First-principles data

With r2SCAN+rVV10, we obtain for the band of the Ge-H stretch of GeH3 bonded to Ge (mixed with the Si-H stretch of SiH bonded to three Si; 2 modes per cell) at the reacting site after the step Ge2H6(g) → GeH3* + GeH3* (at two bonded surface atoms (bare Ge and bare Ge)) on Si(110) with adsorbed H covering the rest of the surface (cell area 1.3 nm²) (remark: the product may have lower forms) an ω_harm (intensity-weighted mean) of 2158 cm^-1, a ν_anh (Morse estimate) of 2080 cm^-1 and a harmonic wavenumber after deuteration (H → D) of 1540 cm^-1.

With RPBE, we obtain for Co_3 cluster on TiN(111) with a full O termination in N lattice positions, H on every third O (lowest-energy structure found, unreacted with the surface) (remark: the same calculation in r2SCAN+rVV10 missed its lab check; rests on an intact structure that is metastable against reacting with the surface; an idealized termination) an energy gain per atom on clustering of isolated adatoms (positive if clustering is favorable) of 0.91 eV, an energy to remove one atom from the cluster as an isolated adatom of 1.50 eV, an excess energy per atom relative to the bulk metal of 2.38 eV and an average binding energy per atom of the supported cluster, free-atom reference (positive = bound) of 1.97 eV.

Calculations on the pre-reaction complex of the gas-phase insertion Nb(CH3)3Cl2 + SiCl2 → Nb(SiCl3)(CH3)3Cl (singlet spin state) with ωB97X-D3(BJ) yield an entropy relative to the separated reactants at 298 K and 1 bar of -215.6 J/(mol K), a Nb···Cl separation in the additional bonding contact between the reactants of 2.73 angstrom, a bond order (Mayer) of the additional Nb···Cl bonding interaction between the reactants of 0.47 and a Hirshfeld group charge Q of the atoms originating from the first reactant of -0.02 e.

With r2SCAN+rVV10//rev-vdW-DF2, we obtain for the reaction Ni(iPr-amd)* → Ni* + iPr-amd* on Al-terminated Ni2Al3(10-11) (iPr-amd: N,N'-diisopropylacetamidinate) (remark: this method puts whole depositions too far uphill) a reaction energy at infinite separation of the adsorbed species of -0.02 eV.

With HSE06 on r2SCAN geometries, we obtain for a Ga atom (bonded to 4 O at 1.83 to 1.87 Å) (the higher in coupling of 2 such) in amorphous In-Ga-O with In:Ga = 1:2 (melt-quench model no. 7, without defects) (remark: such values missed their lab check; a learned potential made the glass) a C_Q(⁷¹Ga) of 12.2 MHz.

With rev-vdW-DF2, we obtain for the dissociation of adsorbed H2O into adsorbed OH and H on CO-precovered Mo(321) (9.0 CO per nm²) (surface cell area 1.11 nm²) (remark: the layer has a lower arrangement that the search missed; the layer rearranges into a higher form than its reference, and a lower one may exist; the search may have missed a lower arrangement of the layer) a d(O–H) at the transition state for the bond being cleaved of 1.39 angstrom, a magnitude of the TS imaginary frequency with the slab atoms held fixed of 1310 cm^-1, a net Bader charge on the adsorbate in the activated complex of -0.40 e and a change in forward activation energy on including zero-point energy of -0.22 eV.

With r2SCAN on r2SCAN+rVV10 geometries, we obtain for a surface N atom (bonded to 2 H, and to W of the adsorbate; 3.4 Å above the adsorbate-free surface's top heavy atom) beside reacted WF6 (split into F5H2NW (with NH2 from the slab, on Hf and O) and F (on Hf)) on aminated monoclinic HfO2(001), with 3.8 bridging NH2 and 3.8 bridging OH per nm² (coverage 0.95 per nm²) (remark: the surface is metastable, as it has a lower form; other products may be lower) a ground-state partial charge on N from Bader analysis of -1.19 e.

With transition-state theory on PBEsol with r2SCAN+rVV10's prefactor, we obtain for a single Mn adatom on Ta(110) under 3% of biaxial compression (remark: not checked against measurements) an adatom hop rate per path along the easy diffusion direction at 25 °C of 4.9e+06 s⁻¹, an adatom hop rate per path along the easy diffusion direction at 100 °C of 6.9e+07 s⁻¹, an adatom hop rate per path along the easy diffusion direction at 250 °C of 1.4e+09 s⁻¹ and an adatom hop rate per path along the easy diffusion direction at 400 °C of 7.3e+09 s⁻¹.